DFT results

compound, symmetry, case, method, remark, result, expt.
Ag2ZnGeSe3Te, Cm, -, HSE06, -, theoretical band-gap energy 0.6 eV, -
UFeGa, P-62m, -, PBEsol, -, cell length a 6.433 angstrom; lattice parameter c 3.916 angstrom; mass density 12.91 g cm⁻³; mean NN distance 2.568 angstrom, a = 6.731 Å (Fe2P type)
Cu2ZnGeS2Te2, C2, -, PBEsol, doubtful: the gap is so narrow that the bands may be crossed or inverted, theoretical direct band gap 0.134 eV, -
FeCo2Ni, P2/m, -, SCAN+rVV10, -, heat of formation -0.1 eV per atom, -
C6H5NO3, P21/m, external pressure of 4 GPa, r²SCAN+D3(BJ), -, theoretical band-gap energy 2.5 eV, -
KAg2PO4, I-42m, -, MACE-MPA-0 (machine-learned potential), -, lowest optical phonon frequency at Γ (imaginary shown as negative) -25.07 cm-1, -
Ba2Ag4Sn3As, P-4m2, -, PBEsol, -, theoretical band-gap energy 0.0 eV, -
Zr2Co2Ni, Immm, "+1.6% (001) biaxial strain, out-of-plane dimension fixed", TM, -, DOS within ~0.2 eV of E_F 1.176 states/eV per atom, -
ordered Y3Ag2Al0.5Ga0.5, C2/m, -, r²SCAN, -, d_min(Y–first shell) 3.052 angstrom; longest Y bond length in the first coordination shell 3.690 angstrom, -
Ag4SnSiS2Te4, Cm, -, sX-LDA, -, theoretical band-gap energy 0.5 eV, -
Hf2CoGe, P21/m, -, SevenNet-0 (machine-learned potential), doubtful: it relaxed to a cell whose proportions differ from the given one's by over 8%; without LO-TO splitting, highest optical phonon frequency at Γ 226 cm-1, -
In4B2Sb3As3, P-4m2, -, HSE06, -, DOS within ~0.4 eV of E_F 0.090 states/eV per atom, -
Pt, R-3m, -, r²SCAN, -, cell length a 2.748 angstrom; lattice parameter c 21.15 angstrom; mass density 21.08 g cm⁻³; mean NN distance 2.748 angstrom; d_min(Pt–first shell) 2.748 angstrom; longest Pt bond length in the first coordination shell 2.850 angstrom, "Pt (native platinum, Fm-3m): density = 21.5 g/cm³"
Ba2MgMoO6, P4/mmm, "ordering with P4/mmm symmetry, 67% of pairs unlike", PET-OMat-S+D3(BJ) (machine-learned potential), -, energy relative to the Fm-3m ordering 85.71 meV/atom, -
Rb2SnH5F, I4mm, uniaxial strain ε = +1.5% along [100], HSE06+BSE, -, median optical excitation energy 6.266 eV, -
Pb4SnSe2Te3, R-3m, +1.5% isotropic strain within the (0001) plane, HSE06, -, V/N 32 A^3/atom, -
3R-MoSe2, -, uniaxial strain ε = +1% along [0001], HSE12, -, theoretical direct band gap 2.198 eV, unstrained MoSe2 (P63/mmc): smallest direct gap = 1.42 eV (bulk)
RhNiP, P4/nmm, -, PBEsol, -, heat of formation -0.7 eV per atom, -
CdCr2TiO6, R3, -, mTASK, -, max. atomic spin moment m_s 3.107 μB, -
Ir2Pt2Ni3Al7, P4/mmm, -, PBEsol, -, lowest optical phonon frequency at Γ (imaginary shown as negative) 44.07 cm-1, -
GaNbO4, P1, "ordering with P1 symmetry, 62% of pairs unlike", optB88-vdW, -, theoretical band-gap energy 2.0 eV, -
C4H6Te2, Fdd2, -, PBEsol+D3(BJ), -, hole effective mass m_h* harmonically averaged over directions 1.172 m0, -
cubic perovskite BaNbO3, Pm-3m, external pressure of 2 GPa, vdW-DF2, -, B_0 163 GPa, -
α-LiNbWO6, -, -, PBEsol, -, heat of formation -2.5 eV per atom, -
ordered Ga0.625Al0.375Se0.625S0.375, P3m1, -, PBE0, -, theoretical direct band gap 3.030 eV, -
Mn3Fe3PdNi, Cmcm, at 4.5 GPa, PBEsol, -, longest Ni bond length in the first coordination shell 2.420 angstrom; (V − V_0)/V_0 -2.252 %, -
Ta3Ge, I-4, -, HSE06, -, DOS within ~0.4 eV of E_F 0.465 states/eV per atom, -
Ta3VCo2, Fmm2, uniaxial strain ε = +0.5% along [001], PBEsol, -, V/N 14 A^3/atom, -
Rb2AuCuTe2, C2/m, -, PET-OMat-S+D3(BJ) (machine-learned potential), -, V/N 37 A^3/atom, -
Ti2TaMoCo12, Fmm2, external pressure of 2.5 GPa, PBEsol, -, magnetic moment per atom 0.4 Bohr magnetons per atom, -
ScMn2, Fd-3m, with the lattice vectors of ScOs2, r²SCAN, -, DOS within ~0.2 eV of E_F 1.456 states/eV per atom; spin polarisation of the electronic states near the Fermi level -70.93 %; max. atomic spin moment m_s 3.476 μB, -
TaNi6Ge, P4/mmm, -, PBEsol, -, DOS within ~0.2 eV of E_F 0.533 states/eV per atom, -